First-principles data

With r²SCAN+rVV10//rev-vdW-DF2, we obtain for the elementary step H2O2* → OOH* + H* on O-covered Mo(110) with 10.7 preadsorbed O atoms per nm² (surface cell area 1.12 nm²) (remark: the same calculation in rev-vdW-DF2 missed its lab check on clean surfaces' barriers; the layer has a lower arrangement that the search missed; only an estimate, as no saddle converged; the clean surface's value is doubtful) a transition-state destabilisation relative to the clean surface, both energies referenced to the gas (positive = less stable) of 0.78 eV.
Calculations on the decomposition of AlH(CH3)2* to Al(CH3)2* + H* over Al/Sc-terminated Al3Sc(111) in the presence of coadsorbed CH3 (8.6 nm⁻²) (surface cell area 1.16 nm²) with rev-vdW-DF2 (remark: this method missed its lab check on clean surfaces' barriers; it binds differently on the clean surface) yield a transition-state destabilisation relative to the clean surface, both energies referenced to the gas (positive = less stable) of 2.00 eV.
Calculations on H2O* → OH* + H* on acac-precovered Ir(211) (1.6 acac/nm²) (1.82 nm² cell, acac: acetylacetonate) with optB88-vdW//rev-vdW-DF2 (remark: the same calculation in rev-vdW-DF2 missed its lab check on clean surfaces' barriers; the layer has a lower arrangement that the search missed; counts from the reactant's rearranged layer; the top may be too high, as its layer is in a higher form than the reactant's; the search may have missed a lower arrangement of the layer; the clean surface's cell may differ in width) yield a transition-state destabilisation relative to the clean surface, both energies referenced to the gas (positive = less stable) of 0.04 eV.
With rev-vdW-DF2, we obtain for the reaction Cu(acac)2* → Cu(CH3C(O)CHC(CH2)O)(acac)* + H* on Al-terminated θ-CuAl2(001) precovered with 2.7 CH3CH(CH2)CH3 per nm² (1.83 nm² cell, acac: acetylacetonate) (remark: this method missed its lab check on clean surfaces' barriers; the surface itself rearranges; the layer rearranges into a higher form than its reference, and a lower one may exist; the search may have missed a lower arrangement of the layer; the clean surface was searched harder than the layer) a transition-state destabilisation relative to the clean surface, both energies referenced to the gas (positive = less stable) of 0.07 eV.
Calculations on SiCl3(ads) → SiCl2(ads) + Cl(ads) on NiSi2(111) (Si termination, O precoverage 7.8 nm⁻²) (surface cell area 1.15 nm²) with optB88-vdW//rev-vdW-DF2 (remark: the same calculation in rev-vdW-DF2 missed its lab check on clean surfaces' barriers; the layer has a lower arrangement that the search missed; the surface itself rearranges; counts from the reactant's rearranged layer; the search may have missed a lower arrangement of the layer; may include a further rebuilding of the surface) yield a transition-state destabilisation relative to the clean surface, both energies referenced to the gas (positive = less stable) of 0.00 eV.
With optB88-vdW//rev-vdW-DF2, we obtain for decomposition of CHC* to C2* + H* on Ru/Si-terminated RuSi(110) in the CsCl structure type, preloaded with 14.4 Si/nm² (surface cell area 0.97 nm²) (remark: the same calculation in rev-vdW-DF2 missed its lab check on clean surfaces' barriers; the barrier may be too high, as the path starts above the reactants' lowest state; the surface itself rearranges) a transition-state destabilisation relative to the clean surface, both energies referenced to the gas (positive = less stable) of 0.22 eV.
Calculations on the reaction H2* + Cl* → HCl* + H* on Si-terminated CoSi2(111) precovered with 9.9 Cl per nm² (1.12 nm² cell) with optB88-vdW//rev-vdW-DF2 (remark: the same calculation in rev-vdW-DF2 missed its lab check on clean surfaces' barriers; the layer has a lower arrangement that the search missed; the barrier may be too high, as the path starts above the reactants' lowest state; may include a further rebuilding of the surface; it binds differently on the clean surface) yield a transition-state destabilisation relative to the clean surface, both energies referenced to the gas (positive = less stable) of 1.93 eV.
Calculations on CH3CH(CH3)OH* → CH3CH(CH3)O* + H* on Ru(0001) at a MeCp precoverage of 1.9 nm⁻² (surface cell area 1.59 nm²) with r²SCAN+rVV10//rev-vdW-DF2 (remark: the same calculation in rev-vdW-DF2 missed its lab check on clean surfaces' barriers; the clean surface's cell may differ in width) yield a transition-state destabilisation relative to the clean surface, both energies referenced to the gas (positive = less stable) of 0.03 eV.
Calculations on the reaction Rh(PF3)* → Rh* + PF3* on Rh(111) precovered with 6.0 P per nm² (1.01 nm² cell) with rev-vdW-DF2 (remark: this method missed its lab check on clean surfaces' barriers; the barrier may be too high, as the path starts above the reactants' lowest state; the clean surface's value is doubtful) yield a transition-state destabilisation relative to the clean surface, both energies referenced to the gas (positive = less stable) of -0.49 eV.
With r²SCAN+rVV10//rev-vdW-DF2, we obtain for the dissociation of adsorbed Si2H6 into adsorbed SiH3SiH2 and H on Br-covered, Si-terminated tetragonal MoSi2(112) (6.5 Br nm⁻²) (surface cell area 1.24 nm²) (remark: the same calculation in rev-vdW-DF2 missed its lab check on clean surfaces' barriers; the layer has a lower arrangement that the search missed; the surface itself rearranges; it binds differently on the clean surface) a transition-state destabilisation relative to the clean surface, both energies referenced to the gas (positive = less stable) of 0.44 eV.
With r²SCAN+rVV10//rev-vdW-DF2, we obtain for AlH(CH3)2* → AlH(CH3)* + CH3* on Br-precovered, Al-terminated Al3Ti(110) (8.6 Br/nm²) (surface cell area 1.4 nm²) (remark: the same calculation in rev-vdW-DF2 missed its lab check on clean surfaces' barriers; the layer has a lower arrangement that the search missed; the barrier may be far too high, as the path may not begin at the reactant's lowest pose; the surface itself rearranges; counts from the reactant's rearranged layer; may include a further rebuilding of the surface; only an estimate, as no saddle converged; it binds differently on the clean surface; the clean surface's value is doubtful) a transition-state destabilisation relative to the clean surface, both energies referenced to the gas (positive = less stable) of 2.22 eV.
Calculations on the reaction Ni(acac)2* → Ni(CH3C(O)CHC(CH2)O)(acac)* + H* on Ni/Si-terminated NiSi(111) precovered with 1.3 acac per nm² (1.54 nm² cell, acac: acetylacetonate) with RPBE//rev-vdW-DF2 (remark: it binds differently on the clean surface) yield a transition-state destabilisation relative to the clean surface, both energies referenced to the gas (positive = less stable) of 1.47 eV.
With optB88-vdW//rev-vdW-DF2, we obtain for the elementary step SiHCl3* → SiHCl2* + Cl* on CoSi(100) (Co/Si termination, Si precoverage 13.7 nm⁻²) (surface cell area 1.17 nm²) (remark: the same calculation in rev-vdW-DF2 missed its lab check on clean surfaces' barriers; the saddle is mainly another motion than the bond's breaking; it binds differently on the clean surface) a transition-state destabilisation relative to the clean surface, both energies referenced to the gas (positive = less stable) of 1.05 eV.
Calculations on the reaction Si2Cl6* → 2 SiCl3* on Ni-terminated δ-Ni2Si(100) (axes b < a < c) precovered with 3.8 Cl per nm² (surface cell area 1.05 nm²) with RPBE//rev-vdW-DF2 (remark: the barrier may be too high, as the path starts above the reactants' lowest state; the surface itself rearranges; the layer rearranges into a higher form than its reference, and a lower one may exist; only an estimate, as no saddle converged; the clean surface's value is doubtful) yield a transition-state destabilisation relative to the clean surface, both energies referenced to the gas (positive = less stable) of 0.85 eV.
With r²SCAN+rVV10//rev-vdW-DF2, we obtain for SiH3N(CH3)2* → N(CH3)2* + SiH3* on C54-TiSi2(111) (Si-terminated) with 4.4 CH3CH(CH3)O/nm² preadsorbed (surface cell area 1.36 nm²) (remark: the same calculation in rev-vdW-DF2 missed its lab check on clean surfaces' barriers; the layer has a lower arrangement that the search missed; the surface itself rearranges; counts from the reactant's rearranged layer; the top may be too high, as its layer is in a higher form than the reactant's; the search may have missed a lower arrangement of the layer; it binds differently on the clean surface; the clean surface's value is doubtful) a transition-state destabilisation relative to the clean surface, both energies referenced to the gas (positive = less stable) of 3.34 eV.
Calculations on loss of PF3 from adsorbed RuH2(PF3)4, giving RuH2(PF3)3* and PF3*, on Al-terminated RuAl(100) already carrying 1.9 CH3CH(CH2)CH3 per nm² (surface cell area 1.61 nm²) with rev-vdW-DF2 (remark: this method missed its lab check on clean surfaces' barriers; the clean surface's value is doubtful; further bonds break past the saddle) yield a transition-state destabilisation relative to the clean surface, both energies referenced to the gas (positive = less stable) of 0.45 eV.
With optB88-vdW//rev-vdW-DF2, we obtain for the reaction RhCl3* → RhCl2* + Cl* on Al/Rh-terminated RhAl(110) precovered with 7.9 CH3 per nm² (1.01 nm² cell) (remark: the same calculation in rev-vdW-DF2 missed its lab check on clean surfaces' barriers) a transition-state destabilisation relative to the clean surface, both energies referenced to the gas (positive = less stable) of 3.16 eV.
With r²SCAN+rVV10//rev-vdW-DF2, we obtain for OH(ads) → H(ads) + O(ads) on Mo3Si(110) (Si termination) with 11.8 O nm⁻² preadsorbed (surface cell area 1.35 nm²) (remark: the same calculation in rev-vdW-DF2 missed its lab check on clean surfaces' barriers; the layer has a lower arrangement that the search missed; the surface itself rearranges; the layer rearranges into a higher form than its reference, and a lower one may exist) a transition-state destabilisation relative to the clean surface, both energies referenced to the gas (positive = less stable) of -0.35 eV.
With rev-vdW-DF2, we obtain for the reaction Pt(CH3)3(Cp)* → Pt(CH3)3* + (Cp)* on Si-terminated PtSi(011) (axes b < a < c) precovered with 17.7 Pt per nm² (surface cell area 1.58 nm²) (remark: this method missed its lab check on clean surfaces' barriers; the barrier may be far too high, as the path may not begin at the reactant's lowest pose; the surface itself rearranges; the clean surface's value is doubtful; it binds differently on the clean surface) a transition-state destabilisation relative to the clean surface, both energies referenced to the gas (positive = less stable) of -1.40 eV.
Calculations on the reaction TiF4* + Al* → TiF3* + AlF* on Al-terminated γ-TiAl(110) precovered with 17.5 Al per nm² (surface cell area 1.37 nm²) with optB88-vdW//rev-vdW-DF2 (remark: the same calculation in rev-vdW-DF2 missed its lab check on clean surfaces' barriers; the clean surface's value is doubtful; the barrier may be too low, as DFT didn't follow the whole path) yield a transition-state destabilisation relative to the clean surface, both energies referenced to the gas (positive = less stable) of 1.24 eV.
With rev-vdW-DF2, we obtain for the reaction Ni(Me-amd)2* → Ni(CH3NC(CH3)NCH2)(Me-amd)* + H* on Al/Ni-terminated NiAl(110) precovered with 5.5 C2H5 per nm² (1.64 nm² cell, Me-amd: N,N'-dimethylacetamidinate) (remark: this method missed its lab check on clean surfaces' barriers; the barrier may be far too high, as the path may not begin at the reactant's lowest pose; counts from the reactant's rearranged layer; the top may be too high, as its layer is in a higher form than the reactant's; the search may have missed a lower arrangement of the layer; getting through the layer probably has a higher barrier; it binds differently on the clean surface) a transition-state destabilisation relative to the clean surface, both energies referenced to the gas (positive = less stable) of 3.21 eV.
Calculations on the reaction Ta((CH3)3CN)(N(CH3)2)* → Ta(N(CH3)2)* + (CH3)3CN* on Al-terminated Al3Ta(110) precovered with 17.2 Al per nm² (surface cell area 1.4 nm²) with RPBE//rev-vdW-DF2 (remark: the barrier may be too high, as the path starts above the reactants' lowest state; the saddle has no imaginary mode on a rigid slab; the surface itself rearranges; a lower path, on which other bonds change too, may exist) yield a transition-state destabilisation relative to the clean surface, both energies referenced to the gas (positive = less stable) of -0.20 eV.